{"compound": "Rb3AuSn4", "space_group": "Pmmn", "system": "(100) surface, 10.6 Å film", "method": "LDA", "remark": "doubtful: the gap is so narrow that the bands may be crossed or inverted", "theoretical minimum vertical band gap [eV]": 0.088}
{"compound": "MgHg2S3(010) surface", "space_group": "Imm2", "system": "12.3 Å thin film", "method": "r²SCAN", "theoretical minimum vertical band gap [eV]": 1.472}
{"compound": "InSbSe", "space_group": "Cm", "system": "sheet, thickness 1 layer", "method": "HSE06+D3", "theoretical minimum vertical band gap [eV]": 2.317}
{"compound": "LiCl", "space_group": "P6_3/mmc", "experiment": "LiCl (NaCl structure, Fm-3m): band gap 9.5 eV (approximate value)", "method": "HSE12s", "theoretical minimum vertical band gap [eV]": 7.928}